Calculated properties

| compound | symmetry | system | method | remark | result |
|---|---|---|---|---|---|
| CH₃CH(CH₃)CH₃ on the Al-terminated (100) surface of RuAl | - | - | detailed balance with unit sticking on optB88-vdW//rev-vdW-DF2 | the same calculation in rev-vdW-DF2 missed its lab check on binding energies | log₁₀ of the desorption rate coefficient in s⁻¹ at 200 °C 10.7; log₁₀ of the desorption rate coefficient in s⁻¹ at 300 °C 11.4; log₁₀ of the desorption rate coefficient in s⁻¹ at 400 °C 11.8 |
| gas-phase dissociative electron attachment e⁻ + PH2(OEt) → PH(OEt)⁻ + H | - | - | B2GP-PLYP-D3(BJ)//ωB97X-D3(BJ) | not checked against measurements | thermodynamic threshold (T = 0 K) 2.48 eV |
| fcc Cu(111)/bcc Ta(110)/fcc Cu(111) sandwich with 4 atomic layers of Ta | - | films in order from the bottom, supercell of 14/10/14 surface cells, strained ≤ 2.1% to match, close-packed rows of each film at 9° then 9° to those of the film below, lower and upper leads as twin variants | LAK + Landauer transport | the same calculation in r2SCAN missed its lab check on sharp joins of pure metals; an idealized interface | AR 1.63 fΩ m²; average reflection probability R 64.5 %; area-normalised Landauer conductance, G/A 0.3962 ×10¹⁵ S/m² |
| a free-standing (101) film of 5 cation layers cut from tetragonal (P42/nmc) ZrO2 | - | indexed on a 3.6 × 3.6 × 5.2 Å cell, with 4 × (O added as a peroxide) on each face per 45 Å² cell | one-shot HSE06 on r2SCAN+rVV10 orbitals and geometries | not checked against measurements | surface formation energy (mean of both faces, relative to the crystal and free O2 at 0 K) 2.10 J/m²; formation energy relative to monoclinic P21/c bulk and gas-phase O₂ at 0 K 692.8 meV per cation; relative energy of the parent bulk polymorph, referenced to bulk monoclinic P21/c 96.6 meV per cation; energy to add oxygen from O₂ to the adsorbate-free film as peroxide, per added atom (negative if downhill) 0.667 eV; ionisation energy minus that of the adsorbate-free film (taken from the bulk valence band edge, mean of both sides) 0.38 eV |
| gas-phase bond fission of InHI yielding InI + H | - | - | r2SCAN-D4//ωB97X-D3(BJ) | not checked against measurements | bond dissociation energy (BDE) at 0 K 1.00 eV |
| lanthanum and tungsten co-doped o-HfO₂ (Pbcn), dopant contents 6.25% La and 3.12% W of cation sites | - | fully relaxed, single Hf₂₉La₂WO₆₄ SQS | HSE06 on r2SCAN+rVV10 geometries | not checked against measurements | offset of the highest occupied level from that of the polar Pca2_1 phase, aligned at the anions -0.25 eV; ΔE_CBM vs polar Pca21 phase (anion alignment) 0.22 eV |
| 4H-silicon carbide | P6₃mc | tantalum interstitial defect (Taᵢ), total spin moment of 1 μB in the +4 charge state and 0 μB in the +3 charge state | DD-r2SCAN | the same atoms are lower as another defect; an unsure charge correction; such values missed their lab check | vertical emission energy for radiative electron capture at charge state +4 2.60 eV; vertical photoionization energy for hole emission from charge state +4 0.90 eV |
| solid Al(C2H6Se)Cl3 (C2H6Se has SMILES C[Se]C) | - | molecular crystal, space group Pbcm, 4 formula units per primitive cell | rev-vdW-DF2 | - | ρ_calc 1.985 g/cc; shortest of the three unit-cell edge lengths 6.184 Å; intermediate unit cell dimension 10.408 Å; longest unit-cell edge 12.600 Å; lowest optical phonon frequency at q = 0 10 1/cm |
| bare Ru(0001) | - | dicarbonyl(cyclopentadienyl)(ethyl)ruthenium adsorbed on a full inhibitor layer of acetic acid (bound by AcOH → C2H3O2* + ½ H2; 7.6 per nm²), 1.57 nm² cell | r2SCAN+rVV10 | - | shortest distance from the molecule's O to an inhibitor's H 2.72 Å; vertical position of the precursor's Ru atom relative to the topmost non-hydrogen atom of the unperturbed layer, positive above 3.8 Å; q_Bader of the adsorbed molecule 0.00 e |
| amorphous SiO2 with 4.1 OH per nm² | - | surface O atom (bonded to Si, and to Zr of the adsorbate; 0.5 Å below the adsorbate-free surface's top heavy atom; one of 3 alike) beside the adsorbed product of the step O-H* + (O)2ZrCl2* → (O)3ZrCl* + HCl (earlier: ZrCl4 binds at O-H and loses Cl as HCl, then the grafted group loses Cl as HCl to another O-H), coverage 0.69 per nm² | r2SCAN ΔSCF on r2SCAN+rVV10 geometries | its lab check passed, but had no case like this; one small patch, and a learned potential made the glass; the surface is metastable, as it has a lower form; the product may have lower forms | O 1s BE (vs. E_vac of the adsorbate-free surface, one-point calibration to experiment) 537.29 eV; O 1s BE shift from the substrate signal -0.91 eV; initial-state contribution to the O 1s core-level shift relative to the substrate peak -0.36 eV; final-state contribution to the O 1s core-level shift relative to the substrate peak -0.55 eV |
| pristine W(110) | - | reaction [C2H3O2]* + Ru(EtCp)2 → EtCp* + [C2H3O2]Ru(EtCp)* (Ru(EtCp)2 = bis(ethylcyclopentadienyl)ruthenium) at a full inhibitor layer of acetic acid (bound by AcOH → C2H3O2* + ½ H2; 7.4 per nm²), supercell area of 1.48 nm² | r2SCAN+rVV10 | not checked against measurements; from a constrained structure, not a true saddle | ETS relative to the separated reactants 9.26 eV; activation energy Ea referenced to the adsorbed state 9.86 eV |
| amorphous In-Zn oxide (In:Zn = 2:1) | - | metal with a share of the trapped electrons at an O vacancy (charge 0) | LAK ΔSCF on r2SCAN geometries | not checked against measurements; a learned potential made the glass; some sites may ionize in a larger cell | In 3d binding energy minus its mean value in the defect-free film (averaged over 7 In sites) -0.35 eV; ΔEB(In 3d) relative to the In average in the defect-free film (minimum of 7 In sites) -1.04 eV; In 3d BE shift vs. the defect-free film's In mean (highest of 7 sites occupied by In) 0.02 eV; 1σ spread of the In 3d core-level binding-energy shift over 7 sites where that atom is In 0.37 eV |
| gaseous Hf(tBu)Cl3 | - | name: (tert-butyl)trichlorohafnium | ωB97X-D3(BJ) | - | zero-point energy 3.373 eV |
| pristine am-Al₂O₃ surface | - | surface O atom (bonded to 3 Al; 0.7 Å below the surface's top heavy atom) | r2SCAN on r2SCAN+rVV10 geometries | one small patch, and a learned potential made the glass | ground-state partial charge on O from Bader analysis -1.64 e; net Bader charge of the core-ionized oxygen atom, core-hole charge included -0.92 e |
| 4H-SiC (P63mc) at a substitutional Ge doping level of 7.6×10²⁰/cm³ (1.56% of Si lattice sites) | - | r2SCAN cell dimensions of the dopant-free crystal, periodic neutral dopants, h site 4-fold coordinated by C, local point group 3m, spin-orbit effects excluded | HSE06 on r2SCAN geometries | not checked against measurements; another form is close in energy, and other methods may prefer it | electron–dopant scattering potential (rms matrix element × cell volume) for states 1.18 Å⁻¹ apart and 0.00 eV from the band edge 5 eV Å³ |
| reaction WOCl4(g) + 10 SiH3Cl(g) → WSi2(s) + 7 SiCl2(g) + SiO(g) + 15 H2(g) | - | - | optB88-vdW//rev-vdW-DF2 | this method missed its lab check, putting depositions too far uphill | electronic contribution to the reaction energy 8.11 eV; Gibbs free energy change at 200 °C for gaseous reactants and products each at 1 bar 0.20 eV; Gibbs free energy change at 300 °C for gaseous reactants and products each at 1 bar -1.26 eV; Gibbs free energy change at 400 °C for gaseous reactants and products each at 1 bar -2.74 eV |
| the gas-phase reaction WOF4(NCMe) → WOF4 + MeCN | - | NCMe: acetonitrile | PBE0-D3(BJ) | - | W-N internuclear distance to the outgoing ligand in the undissociated reactant 2.426 Å; cumulative Wiberg-Mayer bond order of the leaving ligand to the remaining fragment 0.20; k_rel (relaxed force constant) of the bond undergoing dissociation 61 N/m; net Bader charge on the leaving group in the reactant 0.07 e; electronic dissociation energy to unrelaxed fragments 90 kJ mol⁻¹ |
| amorphous In-Ga-Zn-O (In:Ga:Zn = 1:3:2) | - | O atom (bonded to 2 In and 1 Ga; 3.48 Å from the defect) at interstitial H (charge -1; as a hydroxyl; nearest metals Zn at 2.2 Å, Ga at 2.5 Å, Ga at 2.7 Å, In at 2.8 Å and Ga at 3.0 Å) | HSE06 on r2SCAN geometries | such values missed their lab check; a learned potential made the glass; it may ionize in a larger cell; metals trap two of the electrons, and in HSE06 such forms are almost never as stable as charge +1; includes a lasting rearrangement of the glass | nuclear quadrupole coupling constant C_Q of ¹⁷O 5.39 MHz |
| CFClI + H⁻ channel of DEA to gaseous CHFClI | - | - | PBE0-D3(BJ)//ωB97X-D3(BJ) | not checked against measurements | thermodynamic threshold (T = 0 K) 3.29 eV |
| amorphous HfO₂ with 6.7 OH per 100 Å² of surface | - | bis(ethylcyclopentadienyl)ruthenium adsorbed on a full inhibitor layer of acetic acid (bound by AcOH + OH* → C2H3O2* + H2O; 6.7 per nm²), supercell area of 1.19 nm² | HSE06-D3(BJ)//r2SCAN+rVV10 | not checked against measurements; one patch of a glass that a learned potential made | molecular adsorption energy (negative if bound) -0.77 eV |
| electron-impact ion-pair formation from gas-phase POCl₃ giving POCl₂⁺ and Cl⁻ | - | - | CCSD(T)//ωB97X-D3(BJ) | not checked against measurements | thermodynamic threshold (T = 0 K) 8.99 eV |
| F-43m GaAs containing 8.1×10²⁰ cm⁻³ of Se_As defects (3.7% of As sites) | - | neutral dopants in a periodic supercell, undoped r2SCAN lattice parameters, without SOC | HSE06 on r2SCAN geometries | this method missed its lab check; the Fermi level is uncertain; the sampled k-points may miss some valleys | Fermi level position above the VBM 2.069 eV; absorption-edge blueshift 0.797 eV |
| initially bare Si0.5Ge0.5(100), with buckled dimers (p(2×2)), after adsorbing 8.2 Br per nm² | - | cell area 1.23 nm² | r2SCAN+rVV10 | a rebuilt layer, which a real surface needn't reach; one random arrangement of the alloy | mean Bader charge before modification of surface Si bonded to 1 Br of the added atoms -0.03 e; avg. Bader partial charge, surface Si carrying 1 added Br, after modification 0.76 e; pre-modification mean length of intact back-bonds to Ge and Si at surface Si sites that receive 1 added Br 2.341 Å; average bond length d_avg of unbroken back bonds to Ge and Si (modified surface, surface Si bonded to 1 added Br) 2.383 Å |
| amorphous InGaZnO4 of low density (4.75 g/cm³) | - | O atom (bonded to 2 In and 1 Zn at 1.99 to 2.08 Å), defect-free, quenched sample 7 | r2SCAN with semicore states | such values missed their lab check; a learned potential made the glass | nuclear quadrupole coupling constant C_Q of ¹⁷O 4.83 MHz |
| pseudomorphic Cu on Ni(100) | - | - | PBEsol | the same calculation in r2SCAN+rVV10 missed its lab check on wetting; the program warned about an electronic state | film growth energy per atom for monolayer 3, referenced to the relaxed bulk metal 0.00 eV |
| (001) face of bare monoclinic WO₃ | - | ordered monolayer of the phosphonic acid C8H19O3P (R-PO(OH)2 → RPO3H* + H*, R = octyl, H* on a surface anion), areal density 3.69 nm⁻², 2-molecule supercell | rev-vdW-DF2 | not checked against measurements; protons moved, so the layer isn't quite the equation's product | monolayer formation energy per molecule from the uncoated substrate and the vapor (negative values favorable) -2.48 eV; grafting energy per unit area from the vapour onto the ungrafted surface (negative = favourable) -9.2 eV/nm² |
| the gas-phase dissociative electron attachment e⁻ + MgH(OH) → MgH + OH⁻ | - | - | ωB97M-V//ωB97X-D3(BJ) | not checked against measurements | thermodynamic threshold (T = 0 K) 3.07 eV |
| 2-atom Ru cluster on TiN(111), with a full layer of O in the places of the next N, and H on one O in three | - | most stable configuration found, no reaction with the surface | RPBE | the same calculation in r2SCAN+rVV10 missed its lab check; rests on an intact structure that is metastable against reacting with the surface; an idealized termination | energy gain per atom on clustering of isolated adatoms (positive if clustering is favourable) 1.02 eV; E_detach (one atom to an isolated adatom) 2.05 eV; energy per atom relative to the bulk metal 3.93 eV; binding energy per atom relative to free atoms (positive = bound) 2.05 eV |
| reaction Mo(NH2)Cp2* → MoCp2(NH)* + H* on Mo/N-terminated β-Mo2N(001) | - | - | rev-vdW-DF2 | this method puts whole depositions too far uphill; the program warned about an electronic state | reaction energy with each species adsorbed separately -0.11 eV |
| aqueous-phase Si–N bond cleavage by H2O, aided by ethylenediamine, in the SiN_x model cluster Si(NHSiH₃)₂F-NHSiH₃ | - | extra explicit waters: 3, etchant: 1 M, mechanism: associative | ωB97M-V/C-PCM//B3LYP-D4 | this method missed its lab check | ΔG(separated reactants → reactant complex) at 25 °C 26.4 kJ mol⁻¹; Gibbs free energy change at 25 °C from the separated reactants to transition state 1 (Si-O bond-forming step) 48.0 kJ mol⁻¹; Gibbs free energy of the first intermediate (adduct) relative to the separated reactants at 25 °C 30.5 kJ mol⁻¹; Gibbs free energy of the second intermediate (adduct) relative to the separated reactants at 25 °C 9.6 kJ mol⁻¹; Gibbs free energy of TS3 (H transfer) relative to the separated reactants at 25 °C 39.4 kJ mol⁻¹; G(INT3, adduct) − G(separated reactants) at 25 °C 14.7 kJ mol⁻¹ |
| amorphous GaZnO_x (Ga/Zn = 1/5) | - | O atom (bonded to 2 Ga and 2 Zn; 2.63 Å from the defect) at interstitial H (charge -1; as H on metal; nearest metals Ga at 1.6 Å, Zn at 2.0 Å, Zn at 2.8 Å, Zn at 2.9 Å and Zn at 3.1 Å) | r²SCAN | such values missed their lab check; a learned potential made the glass; usually not the lowest form at this charge; includes a lasting rearrangement of the glass | nuclear quadrupole coupling constant C_Q of ¹⁷O -2.82 MHz; η (EFG) 0.58 |
| layered hexagonal AlN alloyed with Mg and Ti (8.33% and 8.33% of the cation sublattice, respectively), flat layers imposed | - | fully relaxed, single Al₄₀Mg₄Ti₄N₄₈ SQS | PBEsol | not checked against measurements | lattice parameter a 3.336 Å; lattice constant c 4.169 Å |